Computed values

With harmonic transition-state theory on rev-vdW-DF2, we obtain for the reaction Al(hfac)(CH3)2* → Al(hfac)(CH3)* + CH3* on Al-terminated θ-CuAl2(001) (hfac: hexafluoroacetylacetonate) (remark: this method missed its lab check on barriers; the barrier may be too low, as DFT didn't follow the whole path) a log10 of the forward rate constant in s⁻¹ at 200 °C of 7.3, a log10 of the forward rate constant in s⁻¹ at 300 °C of 8.3, a log10 of the forward rate constant in s⁻¹ at 400 °C of 8.9, a log10 of the reverse rate constant in s⁻¹ at 300 °C, per site at unit coverages of 4.6 and a log10 of the fraction of gas-phase collisions with the surface that lead to reaction at 300 °C of 0.0.
With r2SCAN+rVV10, we obtain for yttrium substituted on the zirconium site at the 180° domain wall on (100) in ferroelectric Pca2_1 ZrO₂ (with the tetragonal pattern reversed and the polar layers in register, charge -1, defect at (0, 0, 0) of the non-polar parent's cell, one defect per 51 Å² of wall, wall moving with oxygen crossing the cation plane) (remark: not checked against measurements) a pristine-wall migration barrier for the same area of wall of 0.077 eV.
Calculations on V_Al in alpha-alumina (charge +2, spin 3/2, about C1 symmetry, nucleus: O with 4 Al at 1.86 to 1.98 Å, 2.3 Å from the atom with the most spin) with PBEsol on HSE06 geometries (remark: a lower, rearranged state exists; the state is in doubt) yield a ¹⁷O isotropic hyperfine coupling constant of -6.04 MHz, a ¹⁷O anisotropic hfi parameter (A∥ − a)/2 of -7.68 MHz, a ¹⁷O NQCC of 2.95 MHz and a site spin magnetisation (Voronoi-cell integration) of 0.140 electrons.
With PBEsol, we obtain for diffusion of the Mo self-interstitial along the coincidence interface of tetragonal MoSi2(110) with bcc Ta(110) (CSL-type match of 3:7 surface cells, in-plane rotation 24.7°, Ta strain 1.4% and -3.1%) (remark: the same calculation in r2SCAN missed its lab check; an idealized interface; metastable, as the host can rebuild around the defect; the defect's lowest form includes an antisite, and might come apart; may depend on the cell's width) a ΔE_m ([1̄11]) of 1.16 eV, a migration energy in the plane, orthogonal to [1̄11] of 1.16 eV, a lowest activation energy for migration along the boundary minus that in the bulk of -0.07 eV and a migration barrier in the easiest direction minus the bulk's, plus the segregation energy of -3.80 eV.
With r2SCAN+rVV10, we obtain for one Ir atom on free-standing monolayer 1T-PtS2 with one S vacancy in the upper face (where it lands from above, in a periodic sheet of 47 atoms) a top filled electronic level, measured from the vacuum level on the side where the atom sits of -6.13 eV and an E_LUMO − E_vac (atom side) of -5.25 eV.
Calculations on F occupying the oxygen site in underdense a-InGaZnO₄ (ρ = 5.53 g cm⁻³) (Fermi level at the CB minimum, reservoirs ½F₂ and ½O₂) with DD-PBE0 (remark: a learned potential made the glass; not checked against measurements) yield a standard deviation of the defect formation energy across sites (q = +1) of 0.41 eV.
With CCSD(T)//ωB97X-D3(BJ), we obtain for gaseous TeH(NHMe) (name: hydrido(methylamido)tellurium) (remark: not checked against measurements) a vertical ionization potential of 8.51 eV, an ionization energy (adiabatic) of 7.83 eV, an electron affinity (adiabatic, anion in loosely held pieces) of 0.48 eV and a vertical detachment energy (VDE) of the anion as a loosely bound fragment complex of 2.37 eV.
Calculations on an O atom (neighbours Ga at 1.82 Å (which has 5 O), Zn at 1.91 Å (4 O), Zn at 2.07 Å (5 O)) in amorphous In-Ga-Zn oxide (In:Ga:Zn = 1:3:2) (defect-free, quenched sample 4) with LAK ΔSCF on r2SCAN geometries (remark: not checked against measurements; a learned potential made the glass) yield an O 1s chemical shift in binding energy, referenced to the average of all O sites in the defect-free film of -0.88 eV.
Calculations on the dissociation of SiI₂N(C(CH₃)(NCH₃))(CH₃)* into SiIN(C(CH₃)(NCH₃))(CH₃)* and I* on Ru/Si-terminated RuSi(110) (CsCl structure) with RPBE//rev-vdW-DF2 (remark: not checked against measurements) yield a reaction energy relative to isolated adsorbed species, without coadsorbate interactions of -0.55 eV.
With scalar-relativistic ωB97M-V, we obtain for the Al + Ti system (two neutral atoms in free space) (lowest-energy state found, with respect to the isolated atoms) (remark: not checked against measurements) an interaction energy at a separation of 1 Å of 71.18 eV, an interaction energy at a separation of 1.1 Å of 45.83 eV, an interaction energy at a separation of 1.2 Å of 29.43 eV, an interaction energy at a separation of 1.3 Å of 19.26 eV, an interaction energy at a separation of 1.4 Å of 12.74 eV and an interaction energy at a separation of 1.5 Å of 8.556 eV.
With r2SCAN+rVV10, we obtain for tetrakis(dimethylamido)hafnium adsorbed on a full inhibitor layer of bis(dimethylamino)dimethylsilane (bound by SiMe2(NMe2)2 → SiC6H17N2* + ½ H2; 0.7 per nm²) on pristine Co(0001) (in-plane cell area 1.47 nm²) (remark: not checked against measurements; the inhibitors move aside, over an unknown barrier) a molecular adsorption energy (negative if bound) of -1.89 eV.
With r2SCAN+rVV10, we obtain for a substrate-free film of 6 cation layers cut parallel to (0001) from a wurtzite-type AlN crystal (P63mc) ((2×2) surface cell, OH⁻ on the positive face and H⁺ on the negative face, 3 of each added per 33 Å²) (remark: not checked against measurements) an interlayer spacing between cation layers 1 and 2 (numbered from the positively polarized surface) of 2.698 angstrom, an interlayer spacing between cation layers 2 and 3 (numbered from the positively polarized surface) of 2.490 angstrom, an interlayer spacing between cation layers 3 and 4 (numbered from the positively polarized surface) of 2.495 angstrom, an interlayer spacing between cation layers 4 and 5 (numbered from the positively polarized surface) of 2.496 angstrom and an interlayer spacing between cation layers 5 and 6 (numbered from the positively polarized surface) of 2.499 angstrom.
Calculations on a single Mg atom on free-standing graphene with an N-doped divacancy (4 rim C atoms replaced by N) with r2SCAN+rVV10 (remark: not checked against measurements; the atom falls into the opening, which then holds it; leaving the opening costs more) yield an out-of-plane migration barrier through the layer from the landing site of 0.00 eV.
Calculations on an adlayer of acac on the Al/Sc-terminated Al₃Sc(111) surface (1.16 nm² cell, acac: acetylacetonate) with RPBE//rev-vdW-DF2 (remark: not checked against measurements; the surface itself rearranges) yield an average formation energy per adsorbate at a coverage of 3.4 nm⁻², relative to gas-phase CH₄, H₂O and H₂ of 5.85 eV.
With ωB97M(2)//PBE0-D3(BJ), we obtain for the gas-phase reaction MoOCl3 + NH3 → MoOCl2(NH2) + HCl (remark: not checked against measurements) a heat of reaction at 298 K (ΔH, negative if exothermic) of 37.8 kJ/mol.
Calculations on rutile TiO2 with 1 Sn for Ti in 8 formula units ((001) film at +2% biaxial strain, space group P1, the ideal rutile cell's axes a ≤ b, single domain at 0 K and fixed strain) with r2SCAN+rVV10 with PBEsol's Born charges and ε∞ (remark: this method missed its lab check; functionals disagree on whether it's polar; the cell is polar, so this may be a frozen ferroelectric's response; r2SCAN+rVV10 missed a lab check of how strain shifts anatase's soft mode; undoped rutile TiO2 comes out much too soft) yield an induced out-of-plane polarisation at a field of 1 MV/cm, in the softer sense of 15.27 μC cm⁻² and an energy-storage density W at 1 MV/cm normal to the film in the softer sense of 6.30 J/cm³.
With ωB97M-V//ωB97X-D3(BJ), we obtain for the gas-phase dissociation YCp2⁺ → YCp⁺ + Cp (remark: not checked against measurements) an energy of dissociation at 0 K of 4.97 eV.
Calculations on cation–anion codoped Pca2₁ HfO₂ (V on 3.12% of cation sites, N on 1.56% of anion sites) (stress-free, one Hf₃₁VO₆₃N SQS, homogeneous ferroelectric reversal along the tetragonal-mediated path) with r²SCAN (remark: not checked against measurements; the tetragonal structure is distorted) yield a ferroelectric switching energy barrier of 75.6 meV per formula unit, an energy offset of the reversed-polarization state from the starting state, without dopant migration of 2.7 meV per formula unit and a spontaneous polarisation along c, taken as half the switched charge of 49.5 μC cm⁻².
Calculations on cyclo[CCCH₂CHCCHCH₂CH]* + O* → cyclo[CCCH₂CHCCCH₂CH]* + OH* on Ir(111) with r2SCAN+rVV10//rev-vdW-DF2 (remark: not checked against measurements) yield a reaction energy relative to isolated adsorbed species, without coadsorbate interactions of 0.07 eV.
With r²SCAN, we obtain for C_Si in low quartz (silica) (net spin moment: 1 μB for charge +1, 0 μB for charge 0) (remark: one vibration describes it poorly; such values missed their lab check) an effective phonon energy ħΩ in charge state +1, along the +1/0 configuration coordinate of 27 meV, a Huang–Rhys factor S for relaxation in charge state 0 from the geometry of charge state +1 of 38, an effective phonon energy ħΩ in charge state 0, along the +1/0 configuration coordinate of 67 meV and a photoluminescence linewidth at 0 K for recombination of a conduction-band electron with the defect in charge state +1 of 0.55 eV.
Calculations on the gas-phase dissociative ionization e⁻ + IrCp(NCMe) → Ir(NCMe)⁺ + Cp + 2 e⁻ (NCMe: acetonitrile) with PBE0-D3(BJ)//ωB97X-D3(BJ) (remark: not checked against measurements) yield a 0 K thermochemical threshold energy of 10.39 eV.
Calculations on a slab model of the monoclinic ZrO₂ (001) surface (P21/c, free-standing, 6 cation layers) (surface loading of 2 HF for every 27 Å² of each face) with PBEsol on r2SCAN+rVV10 geometries (remark: not checked against measurements; sensitive to the arrangement of H) yield an absolute difference in E_vac between the top and bottom surfaces of 0.00 eV.
With HSE06 on r2SCAN geometries, we obtain for interstitial Zn in amorphous ZrO₂ (q = +2, E_F = E_g/2 above the VBM, average of the lowest-energy sites of all cells) (remark: not checked against measurements; a learned potential made the glass) a solution energy referenced to the isolated Zn atom of -2.72 eV.
Calculations on B_Si–V_Si in zinc-blende Si₀.₅Ge₀.₅ (an ordered alloy, charge 0, spin 1/2, about Cs symmetry, nucleus: Si with 4 Ge at 2.40 to 2.41 Å, 2.41 Å from the atom with the most spin, mean of 2 alike) with r2SCAN on HSE06 geometries yield a site spin magnetisation (Voronoi-cell integration) of 0.042 electrons.
Calculations on Ge_Si–V_Si in beta-silicon nitride (lowest-energy structure taken separately for each charge) with r²SCAN (remark: not checked against measurements) yield a charge-state -1 relaxation volume, Fermi level pinned to the valence band edge of 2.4 Å^3 and a defect relaxation volume in charge state -1 at E_F = E_CBM of 0.1 Å^3.
With PBEsol, we obtain for Rh(111) with Au in a quarter of its top layer (remark: the added element's arrangement is assumed) a d-band center of surface-layer Au relative to the Fermi level of -3.76 eV and a d-band center of surface-layer Rh relative to the Fermi level of -1.79 eV.
Calculations on Cᵢ in zinc oxide with DD-RSH-CAM (remark: a lower state may be missing; the host's gap may be too wide; this method missed its lab check) yield a transition level (+4/+2) above E_v of 2.53 eV, a transition level (+4/+2) below E_c of 1.41 eV, a double donor level (+2/+1) above E_v of 2.88 eV, a double donor level (+2/+1) below E_c of 1.06 eV, a donor level (+1/0) above E_v of 3.85 eV and a donor level (+1/0) below E_c of 0.09 eV.
Calculations on N atom adsorbed on the clean Ti(0001) surface (areal density of adsorbates: 0.84 nm⁻²) with vdW-DF2 (remark: the same calculation in r2SCAN+rVV10 missed its lab check) yield an E_ad (negative values indicate attraction to the surface) of -7.96 eV and a binding energy relative to ½ N₂ (negative = more stable than ½ N₂) of -2.84 eV.
Calculations on the reaction cyclo[C(C(C)(CH2))CHCHC(CO)CHCH]* → cyclo[C(CC)CHCHC(CO)CHCH]* + CH2* on Ru(10-11) with rev-vdW-DF2 (remark: this method missed its lab check) yield a transition-state energy relative to the adsorbed reactant of 0.99 eV.
Calculations on the reaction HfCp(NMe2)3 → C11H22HfN3* + H* (by C-H scission; HfCp(NMe2)3 = (cyclopentadienyl)tris(dimethylamido)hafnium) at a full inhibitor layer of 2,2,6,6-tetramethyl-3,5-heptanedione (enol) (bound by Hthd → C11H19O2* + ½ H2; 1.3 per nm²), less one molecule per cell, on bare W(110) (1.48 nm² cell, gas at 10 Pa) with transition-state theory on rev-vdW-DF2//r2SCAN+rVV10 (remark: not checked against measurements; with estimated vibrations) yield an activation energy of the reaction from the adsorbed state, from the local Arrhenius slope at 250 °C of 0.40 eV, a common logarithm of the forward reaction rate coefficient (per second, from the adsorbed state) at 250 °C of 9.2, a lg(k_rev/s⁻¹), T = 250 °C of 1.5 and a log10 γ (γ = reaction probability per collision) at 250 °C of 0.0.
Calculations on Cu_Ga in beta-gallium oxide (charge -1, spin 1/2, on the Ga site with 6 O at a mean 2.00 Å, about C1 symmetry, nucleus: Cu with 6 O at 1.95 to 2.25 Å, part of the defect and with the most spin) with DD-PBE0 on HSE06 geometries (remark: not checked against measurements) yield a ⁶³Cu NQCC (eQV_zz/h) of -138 MHz.
Calculations on the gas-phase dissociative electron attachment e⁻ + Y(vinyl)Cl2 → Y(vinyl)Cl⁻ (rearranged) + Cl with PBE0-D3(BJ)//ωB97X-D3(BJ) (remark: not checked against measurements) yield a 0 K thermochemical threshold energy of 4.42 eV.